Simulation summary

Q: What does r2SCAN+rVV10//rev-vdW-DF2 give for CH3OH* + O* → CH3O* + OH* on Mo(110) (remark: the same calculation in rev-vdW-DF2 missed its lab check; a lower minimum lies just before the saddle)?
A: The transition-state energy relative to the separately adsorbed reactants is 0.15 eV.

Q: What does transition-state theory on rev-vdW-DF2//r2SCAN+rVV10 give for the reaction Ru(tmm)(CO)3 → Ru(tmm)(CO)2* + CO* (Ru(tmm)(CO)3 = tricarbonyl(trimethylenemethane)ruthenium) on Co (0001), bare (cell footprint 0.84 nm², gas pressure set to 10 Pa) (remark: this method missed its lab check on sticking probabilities; the adsorbed molecule has a nearly broken bond; the product can fall back, so it assumes a further step that takes 1 s)?
A: The log10(net TOF / s⁻¹) at 150 °C, without competing reactions is 3.4, the log10(net TOF / s⁻¹) at 250 °C, without competing reactions is 2.7, the log10(net TOF / s⁻¹) at 350 °C, without competing reactions is 2.1 and the log10(net TOF / s⁻¹) at 450 °C, without competing reactions is 1.7.

Task: estimate the r2SCAN+rVV10 result for the etch step (*N)2(*NH)Si(OH) + HF(g) + HF(g) → (*N)2SiF(OH)···*NH2 + HF(g) (HF adding across the Si-N back bond (to *NH), with a second HF as the proton's relay) on β-Si3N4(0001) slab capped with 6.0 OH/nm² and 6.0 NH/nm² (lateral cell size: 1.50 nm²) (remark: the surface is metastable, as it has a lower form).
Answer: shift in the out-of-plane dipole per cell relative to the pre-step surface (positive toward vacuum, after reaction and loss of any volatile product) 0.31 e Å

Task: estimate the rev-vdW-DF2//PBE0-D3(BJ) result for the gas-phase reaction cyclo[CH2CHCHCH2CHCHCHCH] → cyclo[CH2CHCHCHCHCHCHCH] + H.
Answer: enthalpy of reaction at 298 K 290.3 kJ/mol